First-principles data

Compound  System  Method  Remark  Cl 2p3/2 binding energy (referenced to the vacuum level of the adsorbate-free surface, calibrated to one measured line) [eV]
hydroxyl-covered wurtzite-type ZnO(0001) bearing 5.6 bridge-bonded OH groups per square nanometer  Cl atom (bonded to Al, and to Zn of the surface; Cl-Al 2.38 Å, Cl-surface Zn 2.30 Å) of intact adsorbed AlCl3, 0.92 nm⁻² coverage  HSE06 ΔSCF on r2SCAN+rVV10 geometries  its lab check passed, but had no case like this; the slab has an unscreened polarization field; partly dissociated, with a bond stretched by over 18%; the slab's own field lowers the top's lines by roughly 0.2 eV against the substrate's; at best metastable, as a reacted form is lower; a bond of the surface opens  202.08
hydroxylated α-Al2O3(1-102), with 4.1 terminal OH and 4.1 bridging OH per nm²  Cl atom (bonded to Hf; accepting an H bond from O; one of 2 alike) of intact adsorbed HfCl4, coverage 0.82 per nm²  r2SCAN ΔSCF on r2SCAN+rVV10 geometries  its lab check passed, but had no case like this; a bond of the surface opens  202.85
adsorbate-free β-Ga₂O₃(010)  Cl atom (bonded to 2 Ga of the surface) of reacted MoO2Cl2 (split into ClMoO2 (on Ga and O) and Cl (on Ga)), 0.73 nm⁻² coverage  PBEsol ΔSCF on r2SCAN+rVV10 geometries  its lab check passed, but had no case like this; the surface is metastable, as it has a lower form; other products may be lower  205.29
hydroxylated m-HfO₂(1̄11) slab with 2.3 singly coordinated and 2.3 bridge-bonded OH groups per nm² of surface  Cl atom (bonded to Al, and to Hf of the surface) of intact adsorbed AlMeCl2, 0.76 nm⁻² coverage  HSE06 ΔSCF on r2SCAN+rVV10 geometries  its lab check passed, but had no case like this; a bond of the surface opens  203.74